Computed values

Q: What does rev-vdW-DF2//r2SCAN+rVV10 give for hydridodimethylaluminium adsorbed on a full inhibitor layer of aniline (bound by aniline → C6H6N* + ½ H2; 5.4 per nm²) on pristine Cu(111) (slab cell with a surface area of 1.48 nm²) (remark: not checked against measurements)?
A: The molecular ΔE<sub>ads</sub> (negative for binding) is -0.36 eV.

Q: What does r2SCAN+rVV10 give for hydridodimethylaluminium adsorbed on a full inhibitor layer of butanethiol (bound by BuSH → C4H9S* + ½ H2; 5.6 per nm²), less one molecule per cell, on bare TiN(100) surface (slab cell with a surface area of 1.78 nm²) (remark: not checked against measurements; the reference layer relaxed to a lower form)?
A: The molecular ΔE<sub>ads</sub> (negative for binding) is -1.16 eV.

Q: What does HSE06-D3(BJ)//r2SCAN+rVV10 give for WF6 adsorbed on a full inhibitor layer of (dimethylamino)trimethylsilane (bound by SiMe3(NMe2) + H* → SiC3H9* + C2H7N; 2.7 per nm²) on amorphous Al<sub>2</sub>O<sub>3</sub> with 7.2 OH per 100 Å² of surface (slab cell with a surface area of 1.11 nm²) (remark: not checked against measurements; one patch of a glass that a learned potential made; the slab has a lower form)?
A: The molecular ΔE<sub>ads</sub> (negative for binding) is -0.46 eV.

Q: What does r2SCAN+rVV10 give for dichlorodimethylsilane adsorbed on amorphous HfO2 with 6.7 OH per nm² (1.19 nm² cell) (remark: not checked against measurements; includes a rearrangement of the surface; one patch of a glass that a learned potential made; the adsorbed molecule has a nearly broken bond)?
A: The molecular ΔE<sub>ads</sub> (negative for binding) is -0.88 eV.

Q: What does r2SCAN+rVV10 give for MoO2Cl2 adsorbed on a full inhibitor layer of octylphosphonic acid (bound by OctPO3H2 → PC8H18O3* + ½ H2; 5.9 per nm²), less one molecule per cell, on bare Mo(110) (1.54 nm² cell) (remark: not checked against measurements; it binds more strongly between the inhibitors; the reference layer relaxed to a lower form)?
A: The molecular ΔE<sub>ads</sub> (negative for binding) is -0.87 eV.

Q: What does r2SCAN+rVV10 give for bis(acetylacetonato)dicarbonylruthenium adsorbed on a full inhibitor layer of butanethiol (bound by BuSH → C4H9S* + ½ H2; 5.7 per nm²) on pristine Ru(0001) (slab cell with a surface area of 1.57 nm²) (remark: not checked against measurements)?
A: The molecular ΔE<sub>ads</sub> (negative for binding) is -0.62 eV.

Task: estimate the rev-vdW-DF2//r2SCAN+rVV10 result for tris(cyclopentadienyl)lanthanum adsorbed on a full inhibitor layer of (dimethylamino)trimethylsilane (bound by SiMe3(NMe2) + H* → SiC3H9* + C2H7N; 2.8 per nm²) on amorphous SiO2 with 4.1 OH per nm² (1.45 nm² cell) (remark: not checked against measurements; one patch of a glass that a learned potential made; the slab has a lower form).
Answer: molecular ΔE<sub>ads</sub> (negative for binding) -0.75 eV

Q: What does rev-vdW-DF2//r2SCAN+rVV10 give for tetrakis(dimethylamido)hafnium adsorbed on a full inhibitor layer of (dimethylamino)trimethylsilane (bound by SiMe3(NMe2) → SiC5H14N* + H*; 2.7 per nm²) on bare CoSi<sub>2</sub>(111) slab with a Si-Co-Si top trilayer (slab cell with a surface area of 1.10 nm²) (remark: not checked against measurements)?
A: The molecular ΔE<sub>ads</sub> (negative for binding) is -0.64 eV.

Task: estimate the HSE06-D3(BJ)//r2SCAN+rVV10 result for bis(ethylcyclopentadienyl)ruthenium adsorbed on a full inhibitor layer of (3-aminopropyl)triethoxysilane (bound by APTES → SiC9H22NO3* + H*; 1.7 per nm²) on amorphous Si3N4 with 4.3 NH2 and 4.3 NH per nm² (1.16 nm² cell) (remark: not checked against measurements; one patch of a glass that a learned potential made; the reference layer relaxed to a lower form; the slab has a lower form).
Answer: molecular ΔE<sub>ads</sub> (negative for binding) -0.90 eV

Task: estimate the HSE06-D3(BJ)//r2SCAN+rVV10 result for MoO2Cl2 adsorbed on a full inhibitor layer of pyridine (bound by pyridine → C5H4N* + H*; 2.0 per nm²) on a-MoO<sub>3</sub> with 4.1 OH/nm² (Mo native oxide model) (slab cell with a surface area of 1.46 nm²) (remark: not checked against measurements; a structure isn't fully relaxed; its electronic state is in doubt; one patch of a glass that a learned potential made).
Answer: molecular ΔE<sub>ads</sub> (negative for binding) -1.50 eV

Q: What does r2SCAN+rVV10 give for MoCl5 adsorbed on a full inhibitor layer of bis(dimethylamino)dimethylsilane (bound by SiMe2(NMe2)2 → SiC4H12N* + C2H6N*; 1.3 per nm²), less one molecule per cell, on clean C54-TiSi<sub>2</sub>(001) (slab cell with a surface area of 1.57 nm²) (remark: not checked against measurements; the slab has a lower form)?
A: The molecular ΔE<sub>ads</sub> (negative for binding) is -7.82 eV.

Q: What does optB88-vdW//r2SCAN+rVV10 give for dicarbonyl(cyclopentadienyl)cobalt adsorbed on a full inhibitor layer of (dimethylamino)trimethylsilane (bound by SiMe3(NMe2) → SiC5H14N* + ½ H2; 2.0 per nm²) on pristine Co(0001) (slab cell with a surface area of 1.47 nm²) (remark: not checked against measurements)?
A: The molecular ΔE<sub>ads</sub> (negative for binding) is -1.62 eV.

Q: What does RPBE//r2SCAN+rVV10 give for H2 adsorbed on a full inhibitor layer of methanethiol (bound by MeSH → CH3S* + ½ H2; 8.1 per nm²) on pristine W(110) (slab cell with a surface area of 1.48 nm²) (remark: r2SCAN+rVV10 missed its lab check on layers' densities and losses)?
A: The molecular ΔE<sub>ads</sub> (negative for binding) is 0.07 eV.

Q: What does r2SCAN+rVV10 give for H2 adsorbed on Cu2O(100) with 5.6 bridging OH per nm² (a model of copper's native oxide), carrying the product of MoCp2H2 → MoH(C5H5)2* + H* (slab cell with a surface area of 1.43 nm²) (remark: not checked against measurements)?
A: The molecular ΔE<sub>ads</sub> (negative for binding) is -0.09 eV.

Task: estimate the rev-vdW-DF2//r2SCAN+rVV10 result for tricarbonyl(trimethylenemethane)ruthenium adsorbed on hydroxylated wurtzite ZnO(0001) (5.6 bridging OH/nm²) (slab cell with a surface area of 1.08 nm²) (remark: not checked against measurements; a lower, reacted state exists; includes a rearrangement of the surface; the polar slab has an unscreened field).
Answer: molecular ΔE<sub>ads</sub> (negative for binding) -0.46 eV

Q: What does r2SCAN+rVV10 give for bis(dimethylamino)dimethylsilane adsorbed on wurtzite CoO(0001) with 5.7 bridging OH per nm² (a model of native cobalt oxide) (slab cell with a surface area of 1.40 nm²) (remark: not checked against measurements; includes a rearrangement of the surface)?
A: The molecular ΔE<sub>ads</sub> (negative for binding) is -1.12 eV.

Task: estimate the optB88-vdW//r2SCAN+rVV10 result for aniline adsorbed on Ge(100)-(2×1), with one H on each dimer atom (1.28 nm² cell) (remark: not checked against measurements).
Answer: molecular ΔE<sub>ads</sub> (negative for binding) -0.49 eV